Calculated properties

Crystal; Space group; Functional; Result
V3AuC2; #194; r²SCAN; "plasma frequency ωp 3.74 eV; rms band velocity at the Fermi level 2.78 ×10⁵ m/s; bulk resistivity × electron mean free path 10.5 ×10⁻¹⁶ Ω m²; ωp,min 3.68 eV; largest intraband plasma frequency 3.77 eV; resistivity–mean free path product along the best axis 10.4 ×10⁻¹⁶ Ω m²"
La3In3Al2; #63; r²SCAN; "plasma frequency ωp 1.66 eV; rms band velocity at the Fermi level 3.03 ×10⁵ m/s; bulk resistivity × electron mean free path 58.1 ×10⁻¹⁶ Ω m²; ωp,min 1.30 eV; largest intraband plasma frequency 1.96 eV; resistivity–mean free path product along the best axis 43.4 ×10⁻¹⁶ Ω m²"
MgGa2P2; #194; r²SCAN; "plasma frequency ωp 1.54 eV; rms band velocity at the Fermi level 5.78 ×10⁵ m/s; bulk resistivity × electron mean free path 122 ×10⁻¹⁶ Ω m²; ωp,min 1.31 eV; largest intraband plasma frequency 1.92 eV; resistivity–mean free path product along the best axis 81.5 ×10⁻¹⁶ Ω m²"
eta-carbide W4Ni2C; -; r²SCAN; "plasma frequency ωp 3.58 eV; rms band velocity at the Fermi level 3.43 ×10⁵ m/s; bulk resistivity × electron mean free path 14.4 ×10⁻¹⁶ Ω m²"
Nb6MnRu; I4/mmm; r²SCAN; "plasma frequency ωp 4.18 eV; rms band velocity at the Fermi level 4.25 ×10⁵ m/s; bulk resistivity × electron mean free path 13.2 ×10⁻¹⁶ Ω m²; ωp,min 2.89 eV; largest intraband plasma frequency 4.69 eV; resistivity–mean free path product along the best axis 10.7 ×10⁻¹⁶ Ω m²"
Ce5Cr2S12; #12; r²SCAN; "plasma frequency ωp 0.18 eV; rms band velocity at the Fermi level 0.14 ×10⁵ m/s; bulk resistivity × electron mean free path 253 ×10⁻¹⁶ Ω m²; ωp,min 0.15 eV; largest intraband plasma frequency 0.22 eV; resistivity–mean free path product along the best axis 174 ×10⁻¹⁶ Ω m²"
HfAuSi; #62; r²SCAN; "plasma frequency ωp 3.21 eV; rms band velocity at the Fermi level 4.20 ×10⁵ m/s; bulk resistivity × electron mean free path 20.7 ×10⁻¹⁶ Ω m²; ωp,min 2.89 eV; largest intraband plasma frequency 3.76 eV; resistivity–mean free path product along the best axis 15.4 ×10⁻¹⁶ Ω m²"
rock-salt tin monophosphide; -; r²SCAN; "plasma frequency ωp 8.88 eV; rms band velocity at the Fermi level 14.7 ×10⁵ m/s; bulk resistivity × electron mean free path 9.17 ×10⁻¹⁶ Ω m²"
CaCrFeP2; I-4m2; r²SCAN; "plasma frequency ωp 1.60 eV; rms band velocity at the Fermi level 2.96 ×10⁵ m/s; bulk resistivity × electron mean free path 61.9 ×10⁻¹⁶ Ω m²; ωp,min 0.73 eV; largest intraband plasma frequency 1.89 eV; resistivity–mean free path product along the best axis 45.1 ×10⁻¹⁶ Ω m²"
La2AgZn16; #160; r²SCAN; "plasma frequency ωp 3.54 eV; rms band velocity at the Fermi level 5.05 ×10⁵ m/s; bulk resistivity × electron mean free path 21.7 ×10⁻¹⁶ Ω m²; ωp,min 3.50 eV; largest intraband plasma frequency 3.61 eV; resistivity–mean free path product along the best axis 21.4 ×10⁻¹⁶ Ω m²"
FrLiAm2O4; Cmcm; r²SCAN; "plasma frequency ωp 0.29 eV; rms band velocity at the Fermi level 0.67 ×10⁵ m/s; bulk resistivity × electron mean free path 445 ×10⁻¹⁶ Ω m²; ωp,min 0.23 eV; largest intraband plasma frequency 0.35 eV; resistivity–mean free path product along the best axis 378 ×10⁻¹⁶ Ω m²"
CsInGe; P4/nmm; r²SCAN; "plasma frequency ωp 2.75 eV; rms band velocity at the Fermi level 7.09 ×10⁵ m/s; bulk resistivity × electron mean free path 50.6 ×10⁻¹⁶ Ω m²; ωp,min 0.45 eV; largest intraband plasma frequency 3.35 eV; resistivity–mean free path product along the best axis 34.3 ×10⁻¹⁶ Ω m²"
WMoTeSe2S; P3m1; r2SCAN+rVV10; "plasma frequency ωp 0.45 eV; rms band velocity at the Fermi level 1.74 ×10⁵ m/s; bulk resistivity × electron mean free path 465 ×10⁻¹⁶ Ω m²; ωp,min 0.00 eV; largest intraband plasma frequency 0.55 eV; resistivity–mean free path product along the best axis 310 ×10⁻¹⁶ Ω m²"
Ag2Zn; #139; r²SCAN; "plasma frequency ωp 8.92 eV; rms band velocity at the Fermi level 13.2 ×10⁵ m/s; bulk resistivity × electron mean free path 8.58 ×10⁻¹⁶ Ω m²; ωp,min 8.89 eV; largest intraband plasma frequency 8.98 eV; resistivity–mean free path product along the best axis 8.27 ×10⁻¹⁶ Ω m²"
Zr2RuZn; #123; r²SCAN; "plasma frequency ωp 3.24 eV; rms band velocity at the Fermi level 4.64 ×10⁵ m/s; bulk resistivity × electron mean free path 22.8 ×10⁻¹⁶ Ω m²"
ScPd7Ge2; #139; r²SCAN; "plasma frequency ωp 3.96 eV; rms band velocity at the Fermi level 5.83 ×10⁵ m/s; bulk resistivity × electron mean free path 19.9 ×10⁻¹⁶ Ω m²; ωp,min 3.80 eV; largest intraband plasma frequency 4.04 eV; resistivity–mean free path product along the best axis 19.5 ×10⁻¹⁶ Ω m²"
LaPdAuSn2; #119; r²SCAN; "plasma frequency ωp 5.27 eV; rms band velocity at the Fermi level 8.14 ×10⁵ m/s; bulk resistivity × electron mean free path 15.0 ×10⁻¹⁶ Ω m²; ωp,min 4.78 eV; largest intraband plasma frequency 6.13 eV; resistivity–mean free path product along the best axis 11.5 ×10⁻¹⁶ Ω m²"
Hf2ZrRu3; #164; r²SCAN; "plasma frequency ωp 3.97 eV; rms band velocity at the Fermi level 7.33 ×10⁵ m/s; bulk resistivity × electron mean free path 23.9 ×10⁻¹⁶ Ω m²; ωp,min 3.84 eV; largest intraband plasma frequency 4.03 eV; resistivity–mean free path product along the best axis 23.3 ×10⁻¹⁶ Ω m²"
NiPd5P; #123; r²SCAN; "plasma frequency ωp 3.34 eV; rms band velocity at the Fermi level 4.21 ×10⁵ m/s; bulk resistivity × electron mean free path 20.3 ×10⁻¹⁶ Ω m²; ωp,min 3.33 eV; largest intraband plasma frequency 3.34 eV; resistivity–mean free path product along the best axis 19.9 ×10⁻¹⁶ Ω m²"
BaNiSi2; #166; r²SCAN; "plasma frequency ωp 4.10 eV; rms band velocity at the Fermi level 5.66 ×10⁵ m/s; bulk resistivity × electron mean free path 18.2 ×10⁻¹⁶ Ω m²; ωp,min 2.81 eV; largest intraband plasma frequency 4.61 eV; resistivity–mean free path product along the best axis 15.0 ×10⁻¹⁶ Ω m²"
Y12Co6Ge; #204; r²SCAN; "plasma frequency ωp 1.00 eV; rms band velocity at the Fermi level 1.38 ×10⁵ m/s; bulk resistivity × electron mean free path 77.2 ×10⁻¹⁶ Ω m²; current spin polarization 38 %"
Y2Mg17Ru4; #121; r²SCAN; "plasma frequency ωp 2.12 eV; rms band velocity at the Fermi level 2.67 ×10⁵ m/s; bulk resistivity × electron mean free path 32.7 ×10⁻¹⁶ Ω m²; ωp,min 1.78 eV; largest intraband plasma frequency 2.27 eV; resistivity–mean free path product along the best axis 30.4 ×10⁻¹⁶ Ω m²"
Sr3MgIn2; P4/mmm; r²SCAN; "plasma frequency ωp 4.62 eV; rms band velocity at the Fermi level 6.72 ×10⁵ m/s; bulk resistivity × electron mean free path 16.4 ×10⁻¹⁶ Ω m²; ωp,min 4.37 eV; largest intraband plasma frequency 4.74 eV; resistivity–mean free path product along the best axis 15.7 ×10⁻¹⁶ Ω m²"
triiron aluminide; #139; r²SCAN; "plasma frequency ωp 5.60 eV; rms band velocity at the Fermi level 5.38 ×10⁵ m/s; bulk resistivity × electron mean free path 10.5 ×10⁻¹⁶ Ω m²; ωp,min 5.58 eV; largest intraband plasma frequency 5.64 eV; resistivity–mean free path product along the best axis 9.53 ×10⁻¹⁶ Ω m²"